Computed values

DFT (PBEsol) gives cubic HfCu3S4 [P-43m] a cell volume per atom of 20.3 Å^3/atom.
rVV10 gives monoclinic CdSbO2F [P2_1/m] (remark: without LO-TO splitting) a highest phonon wavenumber at q = 0 (without LO–TO splitting) of 616 cm⁻¹.
DFT (PBEsol) gives CrCu3Te4 [P-43m] a Debye temperature from elastic constants of 179.1 K.
DFT (PBEsol) predicts that Cs2CdSnBr6 [Fm-3m] has a ⟨ε_∞⟩ of 5.006, a static refractive index n(0) averaged over directions of 2.237 and a birefringence n_∥ − n_⊥ relative to the optic axis of 0.000.
HSE06 hybrid DFT predicts that TiTaB2 [Amm2] has an isotropic aggregate V_S of 4.796 km s⁻¹ and a Debye temperature from elastic constants of 711.5 K.
r2SCAN meta-GGA gives Ba2MgCdPt4In2 [C222] a cell volume per atom of 23.7 Å^3/atom.
DFT (PBEsol) predicts that trigonal CdP2O6 [P-31m] has a B_0 of 179 GPa.
DD-PBE0 predicts that tetragonal ScAuF4 [P4/mmm] has a computed lowest direct bandgap of 4.175 eV.
HSE06+SOC predicts that hexagonal GdCuO2 [P6_3/mmc] (at 4.5 GPa) has a highest spin magnetic moment among all atomic sites of 6.790 Bohr magnetons and a maximum magnitude of the site-projected orbital moment of 0.012 Bohr magnetons.
PET-OMat-S (machine-learned potential) gives Al3P2As [I-4m2] (+1.5% biaxial strain in the (001) plane, other dimensions held) a lowest zone-center optical phonon frequency (negative if imaginary) of 107.7 cm⁻¹.
DFT (PBEsol) gives rhombohedral KCaBr3 [R-3] a cell volume per atom of 35.2 Å^3/atom.
r²SCAN+D3(BJ) predicts that tetragonal ordered Cd0.2Zn0.8S0.2Se0.8 [I-4m2] has a ⟨ε_∞⟩ of 6.278 and a static refractive index n(0) averaged over directions of 2.506.